Simulation summary

formula  system  theory  remark  removal energy at the easiest site found, with any ligands taken from the surface [eV]
clean Ag(111) surface after uptake of 3.5 S atoms/nm²  removal of one surface atom as Ag(g), 0.86 nm² cell  rev-vdW-DF2//r2SCAN+rVV10  not checked against measurements; an upper bound  2.93
I/Si(100), coverage 5.1 I nm⁻², adsorbed on the clean p(2×2) buckled-dimer reconstruction  removal of one surface atom as SiI(g), 1.18 nm² cell  rev-vdW-DF2//r2SCAN+rVV10  not checked against measurements; an upper bound  5.21
4H-SiC(000-1):H (1 ML H on the top C layer) after substitution of 9.2 H nm⁻² by Br  removal of one surface atom as SiBr4(g), 0.98 nm² cell  HSE06//r2SCAN+rVV10  not checked against measurements; a rebuilt layer, which a real surface needn't reach; an upper bound; on the hexagonally stacked one of this polytype's two terraces  3.58